Computed values

r2SCAN gives an O atom (bonded to 2 Ga and 1 Zn; 3.18 Å from the defect) at an O vacancy (charge 0; the missing O was bonded to 1 Ga and 3 Zn; nearest metals Zn at 1.4 Å, Zn at 1.8 Å, Zn at 2.1 Å, Ga at 2.2 Å and Ga at 3.5 Å) in amorphous oxide of Ga and Zn in the atomic ratio 1:1 (remark: not checked against measurements; a learned potential made the glass; with the core hole its sign may differ) an initial-state O 1s core-level shift (CLS) from the mean O binding energy in the defect-free film of -0.39 eV and an initial-state O 1s core-level binding energy shift relative to the same atom in the defect-free structure of 0.08 eV.

harmonic transition-state theory on r2SCAN+rVV10//rev-vdW-DF2 predicts that the reaction CHC* → C2* + H* on Ru(0001) precovered with 11.8 F per nm² (1.02 nm² cell) (remark: the same calculation in rev-vdW-DF2 missed its lab check on clean surfaces' barriers; the layer rearranges into a higher form than its reference, and a lower one may exist) has a common logarithm of the rate constant of the back reaction in s⁻¹ per site, at 300 °C and unit coverages of 9.0.

HSE06-D3(BJ)//r2SCAN+rVV10 gives the etch step (*N)(*O)2Si(OH) + H2O(g) + H2O(g) → (*N)(*O)Si(OH)2 + *OH + H2O(g) (H2O breaking the Si-O back bond, with a second H2O as the proton's relay) on amorphous Si2N2O with 1.7 NH2, 3.4 OH and 3.4 NH per nm² (at the Si that starts bonded to O at 1.62, O at 1.63, O at 1.63 and N at 1.71 Å, whose 1.63 Å bond breaks, 1.18 nm² cell) (remark: not checked against measurements; a better way to the gas may need less; its edge-sharing tetrahedra may be unusually reactive; one patch of a glass that a learned potential made; one site of one small amorphous model; the surface is metastable, as it has a lower form) an energy required to desorb the volatile reaction product of 1.02 eV.

HSE06 gives a Ca–vacancy defect pair (CaAl–VN) in AlN (net spin 0 μB at charge +2 and 1 μB at charge +1) a (+2/+1) double donor level above the valence band of 1.48 eV and a (+2/+1) double donor level below the conduction band of 4.12 eV.

RPBE//r2SCAN+rVV10 predicts that the reaction O(g) → O(surface) on Ge(110) with 1 ML on-top H (one per top Ge) and 8.8 O/nm² adsorbed (1.36 nm² cell) (remark: r2SCAN+rVV10 missed its lab check on metals) has a mean differential reaction energy over the range from zero to this coverage of -5.29 eV.

rev-vdW-DF2 predicts that interstitially dissolved oxygen just under the stepped (211) face of rhodium (the most weakly bound atom of an adsorbed layer of 5.6 O atoms/nm² (4 per cell), with the others left on the surface, most stable site up to 2.15 Å deep) has an O local vibrational mode (LVM) frequency, lowest of three, host frozen of 494 cm⁻¹, a median of the three oxygen vibration frequencies in the rigid-lattice approximation of 534 cm⁻¹ and a frequency ν of the stiffest of the three localized O modes with the host held fixed of 588 cm⁻¹.

r2SCAN gives the 14 O atoms (those within 4 Å of the defect) at an O vacancy holding one H (charge -1; as H on metal; the missing O was bonded to 3 Ga; nearest metals Ga at 1.7 Å, Ga at 2.0 Å, Ga at 2.2 Å, Ga at 3.0 Å and Zn at 3.3 Å) in amorphous InGaZnO4 (cooled at 3 K/ps) (remark: not checked against measurements; a learned potential made the glass; metals trap two of the electrons, and in HSE06 such forms are almost never as stable as charge +1; without the cell's charged background, about 0.2 eV higher per unit of positive charge) a mean initial-state O 1s core-level shift (CLS) in binding energy vs. the same atoms without the defect of -0.09 eV.

transition-state theory on HSE06-D3(BJ)//r2SCAN+rVV10 gives the etch step (*Si)3Si(OCH3) + HCl(g) → (*Si)2SiCl(OCH3) + *SiH (HCl breaking the Si-Si back bond) on (111) surface of silicon with every outermost atom terminated by a single hydrogen atom (1.15 nm² cell) (remark: r2SCAN+rVV10 missed its lab check on barriers) a log base 10 of the number of barrier crossings per second per open site from the gas at 25 °C and 1 Torr of -23.3, a log base 10 of the number of barrier crossings per second per open site from the gas at 250 °C and 1 Torr of -12.1, a log base 10 of the number of barrier crossings per second per open site from the gas at 600 °C and 1 Torr of -6.0, a log10 of the rate constant in s⁻¹ for reaction from the adsorbed state at 25 °C of -19.2, a log10 of the rate constant in s⁻¹ for reaction from the adsorbed state at 250 °C of -5.6 and a log10 of the rate constant in s⁻¹ for reaction from the adsorbed state at 600 °C of 1.6.

transition-state theory on rev-vdW-DF2//r2SCAN+rVV10 gives the reaction O-H* + ZnEt2 → O-ZnEt* + C2H6 (first ligand exchange) on 4H-SiC(0001), with one OH on each top Si atom (0.98 nm² cell) (remark: r2SCAN+rVV10 missed its lab check on barriers; on the hexagonally stacked one of this polytype's two terraces) a log10 of the rate constant (s⁻¹) for reaction from the adsorbed state at 100 °C of 5.6, a log10 of the rate constant (s⁻¹) for reaction from the adsorbed state at 200 °C of 7.0, a log10 of the rate constant (s⁻¹) for reaction from the adsorbed state at 300 °C of 7.9 and a log10 of the rate constant (s⁻¹) for reaction from the adsorbed state at 400 °C of 8.5.

TASK on r2SCAN geometries predicts that ZnSe (F-43m) with I on 1.56% of the Se sites (3.4×10²⁰ cm⁻³) (periodic array of neutral dopants, at the undoped r2SCAN lattice, no spin-orbit coupling) (remark: not checked against measurements) has a ratio of doped to pristine band group velocity at the Fermi level, with supercell folding corrected for of 1, a Fermi-surface spectral weight of the unfolded band of 98 %, a relative I weight in the band's Fermi-surface states of 0.6 % and a replaced-atom character of the undoped band at the Fermi surface of 0.8 %.

LAK on r2SCAN geometries predicts that an O atom (bonded to 1 In and 3 Zn; 2.74 Å from the defect) at two interstitial H from a split H2 (charge 0; as one H on metal and a hydroxyl; the metals nearest to either H are Zn at 1.7 Å, Zn at 1.8 Å, Zn at 2.2 Å, In at 2.6 Å and In at 2.8 Å) in amorphous In-Ga-Zn oxide (In:Ga:Zn = 2:1:3) (remark: such values missed their lab check; a learned potential made the glass) has a ¹⁷O quadrupolar coupling constant C_Q of -2.00 MHz.

RPBE on rescaled PBEsol geometries predicts that the close-packed ledge of type A, with a fourfold microfacet, on (111)-oriented surfaces of cubic Cu (Fm-3m, no. 225) (unreconstructed, one layer high) (remark: not checked against measurements; not resolved from the numerical error) has a step-step interaction coefficient A (energy per unit length A/w², terrace width w) of -1 meV Å.

r2SCAN predicts that an O atom (bonded to 2 In and 1 Ga at 1.92 to 2.15 Å) in amorphous oxide of In and Ga in the atomic ratio 1:2 (defect-free, quenched sample 7) (remark: such values missed their lab check; a learned potential made the glass) has a ¹⁷O quadrupolar coupling constant C_Q of 4.22 MHz and a ηQ of 0.64.

DD-PBE0 on HSE06 geometries gives a C–Mg defect pair (CO–MgHf) in baddeleyite-type HfO2 (charge +1, spin 1/2, on the O site with 3 Hf at a mean 2.08 Å, about C1 symmetry, nucleus: Hf with 7 O at 2.01 to 2.27 Å and 1 C at 2.66 Å, 2.66 Å from the atom with the most spin) an atomic spin population (Voronoi partitioning) of 0.006 electrons.

PBEsol on r2SCAN geometries predicts that dissolved Zr in PtAl2 (Fm-3m) (rich limits set by the pure elements or spontaneous vacancies, ignoring other compounds) (remark: the same calculation in r2SCAN missed its lab check) has an activation energy for Al-vacancy-mediated diffusion at equilibrium under Pt-rich conditions, referenced to the most stable site of 1.96 eV and a Q (V_Al mechanism, equilibrium, Al-rich, from the most stable site) of 3.26 eV.

TASK predicts that a near-interface As vacancy at Al2O3 on As-terminated GaAs(001) (6.5 Å into the GaAs from interface 1, the upper As-terminated (001) face of GaAs against Al2O3, at a site bonded to 4 Ga) (remark: one site in one model; the defect moves or rebonds away from this site; not converged with the cell's size; the same calculation in HSE06 missed its lab check) has an effective correlation energy U (negative for negative-U behavior), charge state -1 of 0.06 eV and an effective correlation energy U (negative for negative-U behavior), charge state -2 of -0.24 eV.